Calculated properties

Q: What does r²SCAN+rVV10 give for hexagonal Ru7B3(0001) deposited on orthorhombic Cd2GeAs4(100)?
A: The shortest film–substrate distance is 2.38 Å and the interface dipole is 0.08 eV.

Q: What does r²SCAN+rVV10 give for Tl(0001) on PdCoO2(01−12) (delafossite structure)?
A: The work of separation W_sep is 1.18 J/m2, the min(W_sep, 2γ_metal) is 0.94 J/m2, the contact angle is 0 deg and the interfacial separation is 2.01 Å.

Task: estimate the r2SCAN result for the Si(100)/TiAl interface.
Answer: areal energy density of the interface 0.31 J/m2

Task: estimate the r2SCAN result for Mo_Ti at the C49-TiSi2(010)/Si(001) interface (1.69×10¹⁴ cm⁻²) (remark: an idealized interface; this method failed its lab check).
Answer: change in n-type Schottky barrier height (doped − undoped) -0.01 eV

Task: estimate the r²SCAN+rVV10 result for two-layer In2Te5.
Answer: normal stiffness 43.1 GPa/nm, shear stiffness 9.2 GPa/nm and vertical separation Δz from the lower layer's top atom to the upper layer's bottom atom 2.777 Å

Task: estimate the r²SCAN+rVV10 with HSE06 band edges result for the cubic Ca2Nb2O7(110)/cubic ZnS(110) heterojunction.
Answer: valence band offset Ev(Ca2Nb2O7) − Ev(ZnS) -0.34 eV and conduction band offset Ec(Ca2Nb2O7) − Ec(ZnS) -0.82 eV

Task: estimate the r2SCAN result for the GaN(0001)/GdB6 interface.
Answer: areal energy density of the interface 1.43 J/m2

Q: What does HSE06 with r²SCAN's spin-orbit shift give for PtS2 on InSe?
A: The calculated energy gap of InSe is 2.388 eV and the calculated energy gap of PtS2 is 2.621 eV.

Q: What does r²SCAN+rVV10 give for cubic RuAl(110) deposited on TiO2(110) [P4_2/mnm] (remark: this method failed a lab check: work of separation)?
A: The work of separation W_sep is 1.52 J/m2.

Q: What does r²SCAN+rVV10 give for P63/mmc AuSn(10-10) on P21/c La2Si2O7(001)?
A: The shortest film–substrate distance is 2.09 Å and the interface dipole is 0.38 eV.

Q: What does r²SCAN+rVV10 with HSE06 band edges give for monoclinic Pt3Si(10-1) on cubic ZnSe(110) (remark: this method failed a lab check: a barrier's change between two metals on one substrate)?
A: The n-type barrier height is 1.14 eV and the p-type barrier height is 1.20 eV.

Task: estimate the dielectric-dependent PBE0 result for the a-Sc0.9Nd0.1O1.29N0.14/GaN interface (remark: a learned potential made the glass; 4f levels left out).
Answer: calculated Eg,ins 4.751 eV

Task: estimate the r²SCAN with HSE06 band edges result for the InGaAs2(001)/TaV2 interface (remark: this method failed its lab check).
Answer: n-type barrier height -0.01 eV and p-type barrier height 0.53 eV

Task: estimate the r²SCAN+rVV10 with HSE06 band edges result for cubic ScAs(100) on cubic Ge(100) (remark: this method failed a lab check: a barrier's change between two metals on one substrate).
Answer: n-type barrier height 0.80 eV and p-type barrier height -0.13 eV

Q: What does r²SCAN+rVV10 give for Fm-3m TbTe(100) on P63cm GdInO3(10-10) (remark: this method failed a lab check: work of separation)?
A: The work of separation W_sep is 2.55 J/m2.

Task: estimate the r²SCAN+rVV10 result for cubic PrCd(110) deposited on cubic Bi2Sn2O7(110).
Answer: shortest film–substrate distance 2.19 Å and interface dipole -0.69 eV

Q: What does a dielectric-dependent hybrid+SOC give for a β-Ga1.25Al0.75O3/β-Ga0.5Al1.5O3 heterostructure, strained to β-Ga1.25Al0.75O3 (001)?
A: The conduction band offset Ec(β-Ga0.5Al1.5O3) − Ec(β-Ga1.25Al0.75O3) is 0.669 eV, the calculated energy gap of β-Ga1.25Al0.75O3 is 5.937 eV and the calculated energy gap of β-Ga0.5Al1.5O3 is 6.831 eV.

Q: What does r2SCAN give for the largely disordered AgNi–a-HfO2 interface (remark: a learned potential made the glass; this method failed its lab check)?
A: The effective work function is 4.170 eV.

Task: estimate the HSE06 result for F interstitial at the NiSi2(001)/Si(001) interface (1.69×10¹⁴ cm⁻²) (remark: another sort of site lies lower; an idealized interface; the same calculation in r2SCAN failed its lab check).
Answer: electron Schottky barrier height 0.55 eV and p-type SBH 0.60 eV

Task: estimate the r²SCAN+rVV10 result for the tetragonal AlGaAs2(112) [zincblende (110)]/tetragonal Ga2AsP(100) [zincblende (110)] heterojunction, coincidence cell 2 (remark: not checked against measurements).
Answer: valence band offset Ev(AlGaAs2) − Ev(Ga2AsP) -0.04 eV and conduction band offset Ec(AlGaAs2) − Ec(Ga2AsP) -0.06 eV

Q: What does r²SCAN+rVV10 give for rhombohedral Sb2Te3(0001) deposited on cubic Si(111)?
A: The shortest film–substrate distance is 2.62 Å.

Task: estimate the HSE06 result for F-43m GaSb(110) on I-42d CuInTe2(110) (remark: this method missed its lab check).
Answer: conduction band offset Ec(GaSb) − Ec(CuInTe2) 0.13 eV

Task: estimate the r²SCAN+rVV10 result for hexagonal InGaO3(11-20) deposited on cubic MgO(100).
Answer: work of separation W_sep 1.05 J/m2, shortest film–substrate distance 2.19 Å and interface dipole 0.68 eV

Q: What does r2SCAN give for the ZnO(0001)/ScIr2 interface?
A: The areal energy density of the interface is -2.38 J/m2.